## ZrCo3B2(0001) slab in No. 191, terminated by 3 Co, with ZrB2 beneath
r2SCAN results
work function: 4.9 eV

## Mg2GaSbN4 in Pmn21, N vacancy, site 2a at 0 0.34 0.13
r2SCAN with HSE06 band edges results
remark: further charges may be stable
transition level above valence band (+2/+1): 0.16 eV
transition level below conduction band (+2/+1): 2.48 eV

## cubic dicalcium germanide, interstitial H atom (H_i)
r2SCAN with HSE06 band edges results
remark: further charges may be stable
transition level above valence band (+1/-1): 0.88 eV
transition level below conduction band (+1/-1): 0.15 eV

## Sr0.75Ba0.25NbO3 in No. 221, random solid solution
r2SCAN results
mixing energy: 0.6 meV/atom
interaction parameter: 0.016 eV per shared site
density: 6.01 g/cm³
volume above Vegard's law: -0.1 %

## LaTa3O9 in No. 62, Mn-for-Ta substitution (Mn_Ta), Wyckoff site 4a, (x, y, z) = (0, 0, 0), atomic chemical potentials minimizing the defect formation energy
r2SCAN with HSE06 band edges results
remark: further charges may be stable
formation energy with Fermi level at valence band top (charge 0): 1.57 eV
formation energy with Fermi level at valence band top (charge -1): 2.17 eV
formation energy with Fermi level at valence band top (charge -2): 4.93 eV
formation energy with Fermi level at valence band top (charge -3): 8.52 eV

## HgIn4P4S in No. 160, O-for-P substitution (O_P), crystallographic site 3a located at 0, 0, 0.05
r2SCAN+rVV10 with HSE06 band edges results
transition level above valence band (+1/-1): 1.04 eV
transition level below conduction band (+1/-1): 0.13 eV

## anhydrite II (anhydrous calcium sulfate), C-for-O substitution (C_O), 8f lattice site located at 0, 0.2, 0.58
r2SCAN with HSE06 band edges results
zero phonon line (electron capture at charge +1): 5.09 eV
relaxation energy (electron capture at charge +1): 1.10 eV
mean phonon energy (electron capture at charge +1): 102 meV
lower bound on the Huang Rhys factor (electron capture at charge +1): 10.8
classical barrier to nonradiative capture (electron capture at charge +1): 3.61 eV
emission peak if radiative (electron capture at charge +1): 3.99 eV

## MgScGaO4 in No. 74, antisite Ga on the Sc sublattice (Ga_Sc), at the allowed chemical potentials that minimize its formation energy
r2SCAN with HSE06 band edges results
formation energy with Fermi level at valence band top (charge 0): -0.10 eV

## Na2PdS2 in Cmc21, neutral Na vacancy, site 4a at 0 0.07 0, Na-rich
r2SCAN results
defect formation energy: 2.8 eV

## gallium monosulfide in No. 187, As-for-S substitution (As_S), crystallographic position 2i, (x, y, z) = (2/3, 1/3, 0.15)
DD-RSH-CAM results
remark: further charges may be stable
transition level above valence band (0/-1): 0.82 eV
transition level below conduction band (0/-1): 1.95 eV

## tetragonal BiOCl in P4/nmm, O on Cl's site, in the growth that favours it most
r2SCAN+rVV10 with HSE06 band edges results
formation energy with Fermi level at valence band top (charge +3): 0.11 eV
formation energy with Fermi level at valence band top (charge +2): 0.32 eV
formation energy with Fermi level at valence band top (charge +1): 0.98 eV
formation energy with Fermi level at valence band top (charge 0): 1.77 eV
formation energy with Fermi level at valence band top (charge -1): 2.84 eV

## InSb2Te4(10-110) slab in No. 166, Te-terminated, with Sb beneath
r2SCAN+rVV10 results
work function: 4.4 eV